Task: estimate the PBEsol on HSE06 geometries result for O in an interstitial position neighboring N in an interstitial position in Si-I (charge 0, spin 1/2, about Cs symmetry, nucleus: Si with 4 Si at 2.36 to 2.43 Å, 5.63 Å from the atom with the most spin) (remark: this charge is never the stable one).
Answer: net spin on the atom (in its Voronoi cell) 0.048 electrons

Q: What does PBEsol on HSE06 geometries give for the C vacancy neighboring a Si-on-C antisite in 4H-SiC (4H polytype, charge +1, spin 1/2, on the quasi-cubic site of C and the quasi-cubic site of C, about C1 symmetry, nucleus: Si with 3 C at 1.84 to 1.88 Å, with the most spin)?
A: The net spin on the atom (in its Voronoi cell) is 0.190 electrons.